Simulation summary

Calculations on a (11-20)-oriented trigonal Cs2FeF6 surface (P-3m1) (12.2 Å film) with DFT (PBEsol) yield a net magnetization of 0.44 μ_B/atom.

With vdW-DF-C09, we obtain for monoclinic VSnS2Se2 (P2/m) a net magnetization of 0.12 μ_B/atom.

With DFT-LDA, we obtain for tetragonal VNi5P (P4/mmm) a net magnetization of 0.10 μ_B/atom.

With r²SCAN+rVV10, we obtain for the (001) surface of MnPt2Cu6 (C2/m) (11.1 Å film) (remark: not the ground state) a net magnetization of 0.49 μ_B/atom.